Crystal & System & Functional & Remark & Result \\
\hline
amorphous In-Ga-Zn oxide (In:Ga:Zn = 3:2:1) & In atom (neighbours O at 2.07, 2.12, 2.23, 2.39 and 2.39 Å; H at 1.77 Å; nearest metal In at 3.12 Å; 1.77 Å from the defect) at an O vacancy holding two H (charge 0; as two H on metals; the missing O was bonded to 3 In and 1 Ga; nearest metals In at 2.1 Å, Ga at 2.2 Å, In at 2.4 Å, In at 2.4 Å and Ga at 3.7 Å) & HSE06 ΔSCF on r²SCAN geometries & not checked against measurements; a learned potential made the glass & core-level In 3d binding-energy shift (relative to its element's mean in the defect-free film) -0.21 eV \\
(001) face of bare monoclinic HfO$_2$ & ordered monolayer of the carboxylic acid C13H23F3O2 (R-COOH → RCOO* + H*, R = 12,12,12-trifluorododecyl, H* on a surface anion), 2.53 molecules per nm², 2 per cell & optB88-vdW on rev-vdW-DF2 geometries & this kind of calculation missed its lab check; such changes were mostly too negative; the surface may rebuild to a lower form; includes a rearrangement of the surface & change in work function on coating (the step in the vacuum level, with no band bending) -0.64 eV \\
low quartz (SiO$_2$) & oxygen divacancy, net spin 1 μB at charge +3 and 0 μB at charge +2, in a metastable form at charge +2 & HISS & one charge is never the lowest (negative U); an unsure charge correction; one vibration describes it poorly; such values missed their lab check & Huang Rhys factor (charge +3, from the geometry of charge +2) 32; effective phonon energy (charge +3, along the +3/+2 configuration coordinate) 57 meV; Huang Rhys factor (charge +2, from the geometry of charge +3) 91; effective phonon energy (charge +2, along the +3/+2 configuration coordinate) 29 meV; emission width at 0 K (electron capture at charge +3) 0.52 eV; emission width at 0 K (hole capture at charge +2) 0.55 eV \\
SiH3SiH2SiH2 adsorbed on Si-terminated MnP-type RhSi(011) (axes b < a < c) precovered with 4.4 CH2CHCH2 per nm² & 1.58 nm² cell & rev-vdW-DF2 & a bond is so stretched that an adsorbate may be little more than its pieces; the layer rearranges into a higher form than its reference, and a lower one may exist & shortest bond from adsorbate Si to surface Rh 2.34 Å; shortest bond from adsorbate Si to surface Si 2.71 Å; shortest bond from adsorbate H to surface Rh 1.66 Å; longest Si-H bond length within the adsorbate 1.74 Å; longest Si-Si bond length within the adsorbate 2.38 Å \\